First-principles data

With HSE06, we obtain for La on Al's site next to Zr on Al's site in alpha-Al2O3 (R-3c) (charge +2, spin 1/2, about C1 symmetry, nucleus: Zr with 6 O at 2.00 to 2.10 Å, part of the defect, 5.41 Å from the atom with the most spin) (remark: the isotropic part lacks core polarization) a ⁹¹Zr anisotropic hyperfine coupling constant b (A∥ = a + 2b) of -0.05 MHz.
Calculations on the complex formed by a Zr-on-Si substitution and a Zr-on-Si substitution (Zr_{Si}–Zr_{Si}) in α-quartz SiO₂ (charge -1, spin 1/2, about C1 symmetry, nucleus: Zr with 4 O at 1.97 to 1.99 Å, part of the defect and with the most spin) with r2SCAN on HSE06 geometries (remark: hardly checked against measurements for such a metal; a lower, rearranged state exists; the orbital term is left out, and may be large; the isotropic part lacks core polarization; in a test radical the isotropic part was over 25% off the all-electron value) yield a ⁹¹Zr anisotropic hyperfine coupling constant b (A∥ = a + 2b) of -11.4 MHz.
With PBEsol on HSE06 geometries, we obtain for the complex formed by a Mg-on-Zr substitution and a Cl-on-O substitution (Mg_{Zr}–Cl_{O}) in monoclinic ZrO₂ (charge -2, spin 1/2, on the O site with 3 Zr at a mean 2.09 Å, about C1 symmetry, nucleus: Zr with 6 O at 2.12 to 2.29 Å and 1 Cl at 2.48 Å, with the most spin) (remark: hardly checked against measurements for such a metal; the orbital term is left out, and may be large; the isotropic part lacks core polarization) a ⁹¹Zr anisotropic hyperfine coupling constant b (A∥ = a + 2b) of -9.09 MHz.
With HSE06, we obtain for the complex formed by a vacancy on the O sublattice and a Sc-on-Hf substitution (V_{O}–Sc_{Hf}) in HfZrO₄ (No. 7) (polar orthorhombic phase, Hf and Zr in alternate (001) planes, charge 0, spin 1/2, on the O site with 2 Hf and 1 Zr at a mean 2.11 Å, about C1 symmetry, nucleus: Zr with 6 O at 2.02 to 2.22 Å, with the most spin) (remark: the isotropic part lacks core polarization) a ⁹¹Zr anisotropic hyperfine coupling constant b (A∥ = a + 2b) of -10.9 MHz.
Calculations on the complex formed by a Zr-on-Al substitution and a C-on-N substitution (Zr_{Al}–C_{N}) in wurtzite AlN (charge +1, spin 1/2, about C3v symmetry, nucleus: Zr with 3 N at 2.04 Å and 1 C at 2.10 Å, part of the defect, 2.1 Å from the atom with the most spin) with PBEsol on HSE06 geometries (remark: the isotropic part lacks core polarization) yield a ⁹¹Zr anisotropic hyperfine coupling constant b (A∥ = a + 2b) of -22.1 MHz.
With PBEsol on HSE06 geometries, we obtain for a F-on-O substitution (F_{O}) in zircon (ZrSiO₄) (charge 0, spin 1/2, about Cs symmetry, nucleus: Zr with 7 O at 2.06 to 2.28 Å and 1 F at 2.28 Å, 3.91 Å from the atom with the most spin) (remark: hardly checked against measurements for such a metal; this charge is never the stable one; the orbital term is left out, and may be large; the isotropic part lacks core polarization) a ⁹¹Zr anisotropic hyperfine coupling constant b (A∥ = a + 2b) of 2.21 MHz.
With HSE06, we obtain for the complex formed by a Zr-on-Hf substitution and an In-on-Hf substitution (Zr_{Hf}–In_{Hf}) in monoclinic HfO₂ (charge 0, spin 1/2, about C1 symmetry, nucleus: Zr with 7 O at 2.02 to 2.27 Å, part of the defect, 3.87 Å from the atom with the most spin) (remark: the isotropic part lacks core polarization) a ⁹¹Zr anisotropic hyperfine coupling constant b (A∥ = a + 2b) of -0.08 MHz.